Computed values

Cu2Ni3Y in P6/mmm was studied in r²SCAN, where its average Y Bader charge equals 1.76 e, its average Ni Bader charge equals -0.38 e and its average Cu Bader charge equals -0.31 e.
BMoV in Pnma was studied in r²SCAN, where its average V Bader charge equals 0.88 e, its average Mo Bader charge equals 0.44 e and its average B Bader charge equals -1.32 e.
Within r²SCAN, Ba4CuPt3 in Pmm2 is found to have an average Ba Bader charge of 1.19 e, an average Pt Bader charge of -1.37 e and an average Cu Bader charge of -0.65 e.
Within r²SCAN, MnS6TiZr2 in R3 is found to have an average Mn Bader charge of 1.26 e, an average Zr Bader charge of 2.14 e, an average Ti Bader charge of 1.65 e and an average S Bader charge of -1.20 e.
Within r²SCAN, Hf3InN2 in P63/mmc is found to have an average In Bader charge of -0.84 e, an average Hf Bader charge of 1.61 e and an average N Bader charge of -1.99 e.
Within r²SCAN, Y2CoNiGa4 in Amm2 is found to have an average Y Bader charge of 1.63 e, an average Co Bader charge of -0.81 e, an average Ni Bader charge of -0.88 e and an average Ga Bader charge of -0.39 e.
Within r²SCAN, MoTa3 in Cmmm is found to have an average Ta Bader charge of 0.20 e and an average Mo Bader charge of -0.60 e.
Cd5Rh2 in Pbam was studied in r²SCAN, where its average Rh Bader charge equals -0.58 e and its average Cd Bader charge equals 0.23 e.
AgAl2Zn6 in C2/m was studied in r²SCAN, where its average Ag Bader charge equals -1.07 e, its average Zn Bader charge equals -0.19 e and its average Al Bader charge equals 1.10 e.
cubic SrSnO3 in Pm-3m was studied in r²SCAN, where its average Sr Bader charge equals 1.64 e, its average Sn Bader charge equals 2.63 e and its average O Bader charge equals -1.43 e.
BaPtSr3 in I4mm was studied in r2SCAN+rVV10, where its average Ba Bader charge equals 0.74 e, its average Sr Bader charge equals 0.62 e and its average Pt Bader charge equals -2.59 e.
Within r2SCAN+U, CrFe3Mn2O24P6 in P1 is found to have an average Mn Bader charge of 1.79 e, an average Fe Bader charge of 2.06 e, an average Cr Bader charge of 2.18 e, an average P Bader charge of 3.90 e and an average O Bader charge of -1.47 e.
Within r²SCAN, RhZn3 in Pm-3m is found to have an average Rh Bader charge of -0.67 e and an average Zn Bader charge of 0.22 e.
Within r²SCAN, In2Pt2Zn in Immm is found to have an average Pt Bader charge of -1.04 e, an average Zn Bader charge of 0.50 e and an average In Bader charge of 0.79 e.
Cu4In2MnTi in P4/mmm was studied in r²SCAN, where its average Ti Bader charge equals 1.30 e, its average Mn Bader charge equals 0.66 e, its average Cu Bader charge equals -0.52 e and its average In Bader charge equals 0.05 e.
Within r²SCAN, Mg3Ir2PtIn3 in P-62m is found to have an average Mg Bader charge of 1.59 e, an average Ir Bader charge of -1.65 e, an average Pt Bader charge of -2.32 e and an average In Bader charge of 0.29 e.
O11Sr6Ta2 in P1 was studied in r²SCAN, where its average Sr Bader charge equals 1.60 e, its average Ta Bader charge equals 2.91 e and its average O Bader charge equals -1.40 e.
Within r²SCAN, CdO6Ra2Ru in Fm-3m is found to have an average Ra Bader charge of 1.65 e, an average Cd Bader charge of 1.36 e, an average Ru Bader charge of 2.22 e and an average O Bader charge of -1.15 e.
Within r2SCAN+rVV10, AgKSbSe3 in P21/m is found to have an average K Bader charge of 0.81 e, an average Ag Bader charge of 0.24 e, an average Sb Bader charge of 1.12 e and an average Se Bader charge of -0.72 e.
SmRhIn in P-62m was studied in r²SCAN, where its average Sm Bader charge equals 1.47 e, its average Rh Bader charge equals -1.41 e and its average In Bader charge equals -0.06 e.
CuMg8Zn4 in I4/m was studied in r²SCAN, where its average Mg Bader charge equals 0.73 e, its average Cu Bader charge equals -0.28 e and its average Zn Bader charge equals -1.38 e.
Within r²SCAN, GdHSe in P-6m2 is found to have an average Gd Bader charge of 1.82 e, an average H Bader charge of -0.61 e and an average Se Bader charge of -1.21 e.
Within r²SCAN, Ca2Cu3Zn in Fmmm is found to have an average Ca Bader charge of 1.39 e, an average Cu Bader charge of -0.75 e and an average Zn Bader charge of -0.53 e.
Within r²SCAN, TaV8Zr3 in R3m is found to have an average Zr Bader charge of 1.04 e, an average Ta Bader charge of -0.10 e and an average V Bader charge of -0.38 e.